## bcc Cs (100) grown on orthorhombic PtGe2 (101)
r2SCAN+rVV10 results
work of separation W_sep: 1.13 J m-2
minimum interfacial distance: 3.46 Å
contact potential difference V_CPD: -2.75 eV

## cubic ZnSe (110) grown on α-CdP2 (100), fit 2
r2SCAN+rVV10 results
work of separation W_sep: 0.327 J m-2
minimum interfacial distance: 2.48 Å
interface dipole potential step ΔV: 0.215 eV

## cubic ThN (111) grown on hexagonal GaN (0001)A
r2SCAN+rVV10 results
remark: this method failed a lab check: work of separation
work of separation W_sep: 3.78 J m-2

## Ir(001) on Ta2O5(111) (B-type pentoxide structure)
r2SCAN+rVV10 results
remark: this method failed a lab check: a work of adhesion's change between two substrates
work of separation W_sep: 1.27 J m-2
adhesion work (no more than twice the surface energy of the metal): 1.27 J m-2
wetting angle: 130 °

## tetragonal ZnF2 (110) grown on trirutile MgSb2O6 (001), fit 3
r2SCAN+rVV10 results
work of separation W_sep: 1.50 J m-2
minimum interfacial distance: 2.00 Å
interface dipole potential step ΔV: 1.03 eV

## orthorhombic SrZrO3 (010) grown on tetragonal HfO2 (001), fit 2
r2SCAN+rVV10 results
work of separation W_sep: 1.80 J m-2
minimum interfacial distance: 2.00 Å
interface dipole potential step ΔV: -0.974 eV

## Pm-3m FeNi3(110) on Fm-3m Cu(110), fit 3
r2SCAN+rVV10 results
work of separation W_sep: 4.80 J m-2
minimum interfacial distance: 2.46 Å
contact potential difference V_CPD: -0.219 eV

## orthorhombic MoO3 (100) grown on cubic ZnS (110)
r2SCAN+rVV10 results
work of separation W_sep: 0.301 J m-2
minimum interfacial distance: 2.20 Å
interface dipole potential step ΔV: 0.363 eV